DFT results

[r2SCAN+rVV10] MoCl5-adsorbed hydroxylated m-ZrO2 (-111) surface, 4.5 bridging OH groups/nm², molecular adsorbate, areal density 0.75 nm⁻² (remark: a bond of the surface opens): Bader charge on the adsorbate (net, positive for electron loss) = -0.60 e, vacuum-level change caused by the adsorbate = 1.08 eV, absolute Hirshfeld spin moment of the adsorbate = 1.03 μB
[r2SCAN+rVV10//rev-vdW-DF2] the reaction MoCp2* + O* → Mo(Cp)* + cyclo[CH(O)CHCHCHCH]* on Mo(111) (remark: the same calculation in rev-vdW-DF2 missed its lab check; only an estimate, as no saddle converged): transition-state energy relative to the separately adsorbed reactants = 2.26 eV